We ran HSE06 on thallium cobalt trichloride (#194) (up-up-down-down magnetic structure) and found that its largest local spin magnetic moment μ_spin is 2.623 μ_B.

When Ru2PtNiAl4 (#99) is calculated with PET-OMat-S (machine-learned potential), the elastic tensor component C44 is 97.53 GPa, the polycrystalline Poisson's ratio ν (Hill average) is 0.289, the longitudinal sound velocity v_l (polycrystalline) is 5.871 km s⁻¹, the shear sound speed (polycrystalline) is 3.197 km s⁻¹ and the elastic Debye temperature θ_D is 446.3 K.

When BaAl2ZrO6 (R32) is calculated with PBEsol, the lowest q = 0 optical phonon frequency ν_opt (minus sign if imaginary) is -232.0 cm⁻¹.

We ran HSE06 on Hf4InGaN2 (#187) and found that its theoretical bandgap energy is 0.00 eV.

When BaPdZn3 (Pm-3m) (at 6 GPa) is calculated with HSEsol, the atomic volume is 21.2 Å^3/atom.

When ordered Ge0.5Si0.5O2 (#20) ((010)-plane biaxial strain: +0.5%) is calculated with PBEsol, the atomic volume is 14.8 Å^3/atom.

We ran r2SCAN on PtAu2AgIn2 (#160) (P = 3 GPa) and found that its density of electronic states g(E) within roughly 0.2 eV on either side of the Fermi level is 0.357 states/eV per atom.

When Co2Ga2Ge (#164) ((0001)-plane biaxial strain: +2%) is calculated with PET-OMat-S (machine-learned potential), the atomic volume is 14.2 Å^3/atom.